{"formula": "trigonal YSc₄InN₆", "sg": "P3m1, no. 156", "case": "Ti_Sc (site 3 of 4), 1 of 12 replaced", "xc": "HSE06 hybrid DFT", "substitution energy E_sub [eV]": 0.82}
{"formula": "monoclinic InGa₆As₇", "sg": "Cm, no. 8", "case": "Bi_As (site 5 of 7), 1 of 21 replaced", "xc": "DFT (PBEsol)", "substitution energy E_sub [eV]": 1.01}
{"formula": "tetragonal Y₂HfPt₃Si₄", "sg": "P-4m2, no. 115", "case": "Au_Pt (8-fold site), 1 of 9 replaced", "xc": "BLYP", "remark": "doubtful: it includes the strain energy of another functional's geometry", "substitution energy E_sub [eV]": 1.25}
{"formula": "Fe3Ni13", "sg": "P-6m2", "case": "Pd substituting for Ni (next to 12 Ni), 1 in 39", "xc": "r2SCAN meta-GGA", "remark": "doubtful: it includes the strain energy of another functional's geometry", "substitution energy E_sub [eV]": 0.17}
{"formula": "GaAl7P3As5", "sg": "Pm", "case": "Zn substituting for Al (site 6 of 7), 1 in 14", "xc": "r2SCAN meta-GGA", "substitution energy E_sub [eV]": 1.48}
{"formula": "L12 Ag₃In", "case": "Cr_Ag, 1 of 24 replaced", "xc": "DFT (PBEsol)", "substitution energy E_sub [eV]": 1.18}
{"formula": "PtNi3Al4", "sg": "I4/mmm", "case": "Sn substituting for Al, 1 in 16", "xc": "r2SCAN meta-GGA", "substitution energy E_sub [eV]": 1.90}
{"formula": "trigonal Sc₃Zn₄Si₂", "sg": "P31m, no. 157", "case": "Ga_Si, 1 of 6 replaced", "xc": "optB88-vdW", "remark": "doubtful: it includes the strain energy of another functional's geometry", "substitution energy E_sub [eV]": 0.03}
{"formula": "triclinic Ag₂CuAsO₄", "sg": "P1, no. 1", "case": "S_O (site 3 of 4), 1 of 16 replaced", "xc": "r2SCAN meta-GGA", "substitution energy E_sub [eV]": 1.52}
{"formula": "tetragonal RhPd₂Cu₉", "sg": "P4/mmm, no. 123", "case": "Zn_Pd, 1 of 8 replaced", "xc": "r2SCAN meta-GGA", "substitution energy E_sub [eV]": -0.13}
{"formula": "δ-WN", "sg": "P-6m2", "case": "Y substituting for W, 1 in 18", "xc": "PET-MAD-S 1.6 (machine-learned potential)", "substitution energy E_sub [eV]": -2.92}
{"formula": "monoclinic V₅Al₃", "sg": "C2/m, no. 12", "case": "Mo_V (next to 4 Al and 8 V), 1 of 20 replaced", "xc": "r2SCAN+SOC", "remark": "doubtful: it includes the strain energy of another functional's geometry", "substitution energy E_sub [eV]": 0.15}
{"formula": "rock-salt tin telluride", "sg": "Fm-3m, no. 225", "case": "I_Te, 1 of 16 replaced", "xc": "DFT (PBEsol)", "remark": "doubtful", "substitution energy E_sub [eV]": 0.27}
{"formula": "tetragonal Ni₅Sn₇", "sg": "I4mm, no. 107", "case": "Bi_Sn (site 3 of 3), 1 of 21 replaced", "xc": "MACE-MPA-0 (machine-learned potential)", "substitution energy E_sub [eV]": 0.67}
{"formula": "tetragonal YTi₂Co₂", "sg": "I4/mmm, no. 139", "case": "Cu_Co, 1 of 10 replaced", "xc": "r2SCAN+rVV10", "substitution energy E_sub [eV]": 0.39}
{"formula": "trigonal AlGeP", "sg": "P3m1, no. 156", "case": "Sn_Ge (next to 1 Al and 3 Ge), 1 of 8 replaced", "xc": "PET-OMAD-S (machine-learned potential)", "substitution energy E_sub [eV]": 0.47}
{"formula": "tetragonal Hg₂GeSiP₄", "sg": "I-4, no. 82", "case": "C_P, 1 of 20 replaced", "xc": "PET-MAD-S 1.6 (machine-learned potential)", "substitution energy E_sub [eV]": 2.15}
{"formula": "hexagonal tungsten disilicide", "case": "Ce_W, 1 of 9 replaced", "xc": "mBEEF", "remark": "doubtful: it includes the strain energy of another functional's geometry", "substitution energy E_sub [eV]": 2.76}
{"formula": "rhombohedral MgTi₃Co₄", "sg": "R-3m, no. 166", "case": "Ru_Co (next to 6 Co, 1 Mg and 7 Ti), 1 of 16 replaced", "xc": "DFT (PBEsol)", "substitution energy E_sub [eV]": -0.47}
{"formula": "rhombohedral Mg₃ZrCu₄", "sg": "R-3m, no. 166", "case": "Ti_Zr, 1 of 4 replaced", "xc": "HSE06 hybrid DFT", "remark": "doubtful: it includes the strain energy of another functional's geometry", "substitution energy E_sub [eV]": 0.37}
{"formula": "Ti4CrGa3", "sg": "I4/mmm", "case": "V substituting for Ti, 1 in 16", "xc": "r2SCAN+SOC", "substitution energy E_sub [eV]": 0.83}
{"formula": "triclinic HfSnS₃Se", "sg": "P-1, no. 2", "case": "Cl_Se, 1 of 4 replaced", "xc": "optB88-vdW", "substitution energy E_sub [eV]": -0.63}
{"formula": "monoclinic Hf₃NbAl₈", "sg": "Cm, no. 8", "case": "Ga_Al (site 2 of 4), 1 of 24 replaced", "xc": "r2SCAN+SOC", "remark": "doubtful: it includes the strain energy of another functional's geometry", "substitution energy E_sub [eV]": 0.05}
{"formula": "orthorhombic MgLa₂Zn₄In₃", "sg": "C222, no. 21", "case": "Ag_In (4-fold site), 1 of 9 replaced", "xc": "optB88-vdW", "remark": "doubtful: it includes the strain energy of another functional's geometry", "substitution energy E_sub [eV]": 0.60}
{"formula": "MgAl2O4 spinel", "sg": "Fd-3m", "case": "In substituting for Mg, 1 in 8", "xc": "DFT (PBEsol)", "substitution energy E_sub [eV]": 5.33}
{"formula": "rhombohedral CdZn₃SeTe₃", "sg": "R3m, no. 160", "case": "I_Te (site 3 of 3), 1 of 12 replaced", "xc": "HSE06 hybrid DFT", "remark": "doubtful: it includes the strain energy of another functional's geometry", "substitution energy E_sub [eV]": 1.60}
{"formula": "monoclinic La₄GePTe₂", "sg": "P2/m, no. 10", "case": "S_P, 1 of 4 replaced", "xc": "r2SCAN+SOC", "remark": "doubtful: it includes the strain energy of another functional's geometry", "substitution energy E_sub [eV]": -1.08}
{"formula": "Pd5AgSi", "sg": "P4/mmm", "case": "Cd substituting for Ag, 1 in 4", "xc": "PET-MAD-S 1.6 (machine-learned potential)", "substitution energy E_sub [eV]": -1.16}
{"formula": "tetragonal TiAl₂", "sg": "I4₁/amd, no. 141", "case": "Nb_Al (next to 8 Al and 4 Ti), 1 of 16 replaced", "xc": "r2SCAN meta-GGA", "substitution energy E_sub [eV]": 0.73}
{"formula": "tetragonal AgCuInGaSe₄", "sg": "I-4, no. 82", "case": "Cd_Cu, 1 of 4 replaced", "xc": "r2SCAN meta-GGA", "substitution energy E_sub [eV]": 0.23}
{"formula": "rhombohedral TlGaF₆", "sg": "R-3, no. 148", "case": "Hg_Tl, 1 of 4 replaced", "xc": "r2SCAN meta-GGA", "substitution energy E_sub [eV]": 3.57}
{"formula": "Sn5Ge7", "sg": "P3", "case": "Ga substituting for Sn (next to 1 Ge and 3 Sn), 1 in 15", "xc": "MACE-MPA-0 (machine-learned potential)", "substitution energy E_sub [eV]": -0.03}